Ca3LaBi3 in P2_13 by r2SCAN + SOC => spin-orbit-induced spin splitting in the valence band 0.00 meV, conduction-band spin splitting Δ_c 27 meV
C14H12BBrF4O2 in P-1 by r2SCAN + SOC => spin-orbit-induced spin splitting in the valence band 0.00 meV, coefficient α of the SOC-induced valence-band spin splitting 0.00 eV Å, conduction-band spin splitting Δ_c 0.00 meV, spin-splitting coefficient α for conduction electrons 0.00 eV Å
Cd3O2F2 in P2_1/c by r2SCAN + SOC => spin-orbit-induced spin splitting in the valence band 0.00 meV, coefficient α of the SOC-induced valence-band spin splitting 0.00 eV Å, conduction-band spin splitting Δ_c 0.00 meV, spin-splitting coefficient α for conduction electrons 0.00 eV Å
C15H18O4S in P-1 by r2SCAN + SOC => spin-orbit-induced spin splitting in the valence band 0.00 meV, coefficient α of the SOC-induced valence-band spin splitting 0.00 eV Å, conduction-band spin splitting Δ_c 0.00 meV, spin-splitting coefficient α for conduction electrons 0.00 eV Å
Sn3TeSeS in P21/m by r2SCAN + SOC => spin-orbit-induced spin splitting in the valence band 0.00 meV, coefficient α of the SOC-induced valence-band spin splitting 0.00 eV Å, conduction-band spin splitting Δ_c 0.00 meV, spin-splitting coefficient α for conduction electrons 0.00 eV Å
BaTiP2S8 in P-3 by r2SCAN + SOC => spin-orbit-induced spin splitting in the valence band 0.00 meV, coefficient α of the SOC-induced valence-band spin splitting 0.00 eV Å, conduction-band spin splitting Δ_c 0.00 meV, spin-splitting coefficient α for conduction electrons 0.00 eV Å
Ba3Al2Se6 in C2/c by r2SCAN + SOC => spin-orbit-induced spin splitting in the valence band 0.00 meV, coefficient α of the SOC-induced valence-band spin splitting 0.00 eV Å, conduction-band spin splitting Δ_c 0.00 meV, spin-splitting coefficient α for conduction electrons 0.00 eV Å
Rb2LaAcSe4 in P2/m by r2SCAN + SOC => spin-orbit-induced spin splitting in the valence band 0.00 meV, coefficient α of the SOC-induced valence-band spin splitting 0.00 eV Å, conduction-band spin splitting Δ_c 0.00 meV, spin-splitting coefficient α for conduction electrons 0.00 eV Å